DFT results

LiGeNbO5 (space group Pnma, #62) was studied in r2SCAN, where its mean vibrational wavenumber of the Li sublattice equals 293 cm⁻¹, its mean vibrational wavenumber of the Ge sublattice equals 303 cm⁻¹, its mean vibrational wavenumber of the Nb sublattice equals 264 cm⁻¹ and its mean vibrational wavenumber of the O sublattice equals 456 cm⁻¹.

rhombohedral NdOF was studied in r2SCAN, where its mean vibrational wavenumber of the Nd sublattice equals 148 cm⁻¹, its mean vibrational wavenumber of the O sublattice equals 406 cm⁻¹ and its mean vibrational wavenumber of the F sublattice equals 268 cm⁻¹.

Within r2SCAN, KMoSbO5 (space group P21/c) is found to have a mean vibrational wavenumber of the K sublattice of 127 cm⁻¹, a mean vibrational wavenumber of the Mo sublattice of 289 cm⁻¹, a mean vibrational wavenumber of the Sb sublattice of 155 cm⁻¹ and a mean vibrational wavenumber of the O sublattice of 414 cm⁻¹.

Rb2S2 (rubidium sulfide) (space group P-62m, #189) was studied in r2SCAN+rVV10, where its mean vibrational wavenumber of the Rb sublattice equals 77 cm⁻¹ and its mean vibrational wavenumber of the S sublattice equals 185 cm⁻¹.

Ba3NiTa2O9 (barium nickel tantalum oxide) (space group P-3m1, #164) was studied in r2SCAN+U, where its mean vibrational wavenumber of the Ba sublattice equals 112 cm⁻¹, its mean vibrational wavenumber of the Ni sublattice equals 202 cm⁻¹, its mean vibrational wavenumber of the Ta sublattice equals 184 cm⁻¹ and its mean vibrational wavenumber of the O sublattice equals 408 cm⁻¹.

Within r2SCAN, Na2Sb4O7 (space group C2/c, #15) is found to have a mean vibrational wavenumber of the Na sublattice of 190 cm⁻¹, a mean vibrational wavenumber of the Sb sublattice of 160 cm⁻¹ and a mean vibrational wavenumber of the O sublattice of 408 cm⁻¹.

the Sr-Cu-Ga compound SrCu2Ga (space group R-3m, #166) was studied in r2SCAN, where its mean vibrational wavenumber of the Sr sublattice equals 93 cm⁻¹, its mean vibrational wavenumber of the Cu sublattice equals 146 cm⁻¹ and its mean vibrational wavenumber of the Ga sublattice equals 144 cm⁻¹.

beta-GeS2 was studied in r2SCAN+rVV10, where its mean vibrational wavenumber of the Ge sublattice equals 210 cm⁻¹ and its mean vibrational wavenumber of the S sublattice equals 250 cm⁻¹.

kesterite AgCuZnSnSe4 was studied in r2SCAN+rVV10, where its mean phonon frequency equals 136 cm⁻¹, its T_D derived from the average phonon frequency equals 261 K, its width of the widest forbidden frequency range between phonon bands equals 16 cm⁻¹, its vibrational zero-point energy equals 25.3 meV atom⁻¹ and its isochoric specific heat capacity (298 K) equals 0.284 J g⁻¹ K⁻¹.

La3NiInS7 (lanthanum nickel indium sulfide) (space group P6_3, #173) was studied in r2SCAN, where its mean vibrational wavenumber of the La sublattice equals 104 cm⁻¹, its mean vibrational wavenumber of the Ni sublattice equals 138 cm⁻¹, its mean vibrational wavenumber of the In sublattice equals 131 cm⁻¹ and its mean vibrational wavenumber of the S sublattice equals 223 cm⁻¹.

MgV8O20 (magnesium vanadium oxide) (space group Pm, #6) was studied in r2SCAN+U+rVV10, where its mean phonon frequency equals 415 cm⁻¹, its T_D derived from the average phonon frequency equals 797 K, its width of the widest forbidden frequency range between phonon bands equals 91 cm⁻¹, its vibrational zero-point energy equals 77.2 meV atom⁻¹ and its isochoric specific heat capacity (298 K) equals 0.688 J g⁻¹ K⁻¹.

ZnInVF6 (zinc indium vanadium fluoride) (space group C2, #5) was studied in r2SCAN+U, where its mean vibrational wavenumber of the Zn sublattice equals 179 cm⁻¹, its mean vibrational wavenumber of the In sublattice equals 49 cm⁻¹, its mean vibrational wavenumber of the V sublattice equals 310 cm⁻¹ and its mean vibrational wavenumber of the F sublattice equals 267 cm⁻¹.

Within r2SCAN, Sr7Ru4O19 (strontium ruthenium oxide) (space group C2/m, #12) is found to have a mean phonon frequency of 306 cm⁻¹, a T_D derived from the average phonon frequency of 587 K, a width of the widest forbidden frequency range between phonon bands of 67 cm⁻¹, a vibrational zero-point energy of 56.9 meV atom⁻¹ and an isochoric specific heat capacity (298 K) of 0.459 J g⁻¹ K⁻¹.

TiRh3 (space group Pm-3m) was studied in r2SCAN, where its mean vibrational wavenumber of the Ti sublattice equals 193 cm⁻¹ and its mean vibrational wavenumber of the Rh sublattice equals 168 cm⁻¹.

Bi2FeTiO6 (bismuth iron titanium oxide) (space group P1, #1) was studied in r2SCAN+U, where its mean vibrational wavenumber of the Bi sublattice equals 95 cm⁻¹, its mean vibrational wavenumber of the Fe sublattice equals 199 cm⁻¹, its mean vibrational wavenumber of the Ti sublattice equals 312 cm⁻¹ and its mean vibrational wavenumber of the O sublattice equals 377 cm⁻¹.

MgCdSe2 (magnesium cadmium selenide) (space group P3m1, #156) was studied in r2SCAN+rVV10, where its mean vibrational wavenumber of the Mg sublattice equals 246 cm⁻¹, its mean vibrational wavenumber of the Cd sublattice equals 101 cm⁻¹ and its mean vibrational wavenumber of the Se sublattice equals 140 cm⁻¹.

Within r2SCAN+rVV10, LaCuTe2 (lanthanum copper telluride) (space group P2_1/c, #14) is found to have a mean vibrational wavenumber of the La sublattice of 101 cm⁻¹, a mean vibrational wavenumber of the Cu sublattice of 104 cm⁻¹ and a mean vibrational wavenumber of the Te sublattice of 106 cm⁻¹.

MgHgSe2 (space group Cm) was studied in r2SCAN+rVV10, where its mean vibrational wavenumber of the Mg sublattice equals 248 cm⁻¹, its mean vibrational wavenumber of the Hg sublattice equals 58 cm⁻¹ and its mean vibrational wavenumber of the Se sublattice equals 140 cm⁻¹.

Within r2SCAN, Fe3B2 (iron boride) (space group P4/mbm, #127) is found to have a mean vibrational wavenumber of the Fe sublattice of 250 cm⁻¹ and a mean vibrational wavenumber of the B sublattice of 535 cm⁻¹.

tavorite LiNi(SO4)F was studied in r2SCAN+U, where its mean vibrational wavenumber of the Li sublattice equals 355 cm⁻¹, its mean vibrational wavenumber of the Ni sublattice equals 222 cm⁻¹, its mean vibrational wavenumber of the S sublattice equals 691 cm⁻¹, its mean vibrational wavenumber of the O sublattice equals 521 cm⁻¹ and its mean vibrational wavenumber of the F sublattice equals 324 cm⁻¹.

Within r2SCAN+U, Ba2Ni(OH)6 (space group P21/c) is found to have a mean vibrational wavenumber of the Ba sublattice of 99 cm⁻¹, a mean vibrational wavenumber of the Ni sublattice of 199 cm⁻¹, a mean vibrational wavenumber of the O sublattice of 340 cm⁻¹ and a mean vibrational wavenumber of the H sublattice of 1633 cm⁻¹.

Within r2SCAN, Ta2O5 (space group Cmcm) is found to have a mean vibrational wavenumber of the Ta sublattice of 183 cm⁻¹ and a mean vibrational wavenumber of the O sublattice of 469 cm⁻¹.

Within r2SCAN, BaAlGeF (space group P4/nmm, #129) is found to have a mean phonon frequency of 179 cm⁻¹, a T_D derived from the average phonon frequency of 343 K, a width of the widest forbidden frequency range between phonon bands of 12 cm⁻¹, a vibrational zero-point energy of 33.2 meV atom⁻¹ and an isochoric specific heat capacity (298 K) of 0.363 J g⁻¹ K⁻¹.

Within r2SCAN+rVV10, C2H8B2F6LiNO (space group Cmcm, #63) is found to have a mean vibrational wavenumber of the F sublattice of 360 cm⁻¹.